First-principles data

1. GeSe in P3m1, trigonal: r2SCAN+rVV10 (remark: doubtful: it relaxed to a cell whose proportions differ from the given one's by over 8%) lowest optical phonon at the zone centre (negative if imaginary) 184.6 cm⁻¹
2. Ag2ZrCl6 in R-3, rhombohedral, biaxially strained by +2% in the (0001) plane: DFT (LDA) volume 22.9 Å³ per atom
3. AlN in Fm-3m, -1.2% biaxial strain in the (001) plane: DFT (PBEsol) energy relative to the unstrained cell 3.999 meV/atom, mean in-plane stress, positive in tension -6.473 GPa
4. AcZn2PAs3N in Cm: PET-OMat-S (machine-learned potential) highest zone-centre vibration of the computed cell 833.5 cm⁻¹
5. SrZn2Bi2 in C2/m, monoclinic: rMS-RPBEl density of states within about 0.4 eV of the Fermi level 0.094 states/eV per atom
6. ZrVI6 in P-31m, trigonal: DFT (LDA) (remark: not the ground state; without LO-TO splitting) highest zone-center phonon 230 cm⁻¹
7. BaCu2O3 in Cmmm: HSEsol volume 14.5 Å³ per atom
8. MgRh2In in Fm-3m, cubic: hybrid DFT (HSE06) volume 15.5 Å³ per atom
9. BeNaAgSiSe4 in I-4, tetragonal: r2SCAN+D4 hole mass (harmonic mean over directions) 1.258 m_e
10. Ag2Ga3Al3 in R32, rhombohedral: DFT (PBEsol) (remark: without LO-TO splitting) highest zone-center phonon 338 cm⁻¹
11. Pb4ZnS3Se2 in R3m, on the lattice of Pb4CdS3Se2: DFT (PBEsol) (remark: without LO-TO splitting) highest zone-center phonon 227 cm⁻¹
12. ZnSnO3 in R3c, rhombohedral, lattice parameters set to CdSnO3 values: DFT (r2SCAN) calculated band gap 1.31 eV; vs experiment: unstrained ZnSnO3 (R3c): band gap = 3.4 eV